Simulation summary

transition-state theory on HSE06-D3(BJ)//r2SCAN+rVV10 gives the reaction O-BCl2* + H2O → O-BCl(OH)* + HCl (co-reactant's ligand exchange; following O-H* + BCl3 → O-BCl2* + HCl; the grafted B is bonded to one O of the surface) on hydroxylated (101) surface of α-cristobalite SiO2, 4.9 OH nm⁻², all single silanols (in-plane supercell area 1.63 nm²) (remark: r2SCAN+rVV10 missed its lab check on barriers) a common logarithm of the barrier-crossing frequency per free site, in s⁻¹, from the gas at 1 Torr and 300 °C of 4.7, a common logarithm of the barrier-crossing frequency per free site, in s⁻¹, from the gas at 1 Torr and 400 °C of 4.0, a log10 of the rate coefficient in s⁻¹ for crossing the barrier out of the adsorbed state at 100 °C of 7.2, a log10 of the rate coefficient in s⁻¹ for crossing the barrier out of the adsorbed state at 200 °C of 8.3, a log10 of the rate coefficient in s⁻¹ for crossing the barrier out of the adsorbed state at 300 °C of 9.0 and a log10 of the rate coefficient in s⁻¹ for crossing the barrier out of the adsorbed state at 400 °C of 9.5. transition-state theory on r2SCAN+rVV10 gives the reaction SiH4(g) + H* → SiH3* + H2(g) (exchange with a surface group; the molecule's Si atom gives one of its own H atoms to the leaving group, and takes the surface's) at a surface Si atom on H-covered Si0.5Ge0.5(001)-2×1, strained to the lattice of Si (−2.0%) (2.36 nm² cell) (remark: not checked against measurements; one random arrangement of the alloy) a common logarithm of the barrier-crossing frequency per free site, in s⁻¹, from the gas at 1 Torr and 400 °C of -11.0, a common logarithm of the barrier-crossing frequency per free site, in s⁻¹, from the gas at 1 Torr and 600 °C of -7.1, a common logarithm of the barrier-crossing frequency per free site, in s⁻¹, from the gas at 1 Torr and 800 °C of -4.6 and a common logarithm of the barrier-crossing frequency per free site, in s⁻¹, from the gas at 1 Torr and 1000 °C of -2.9.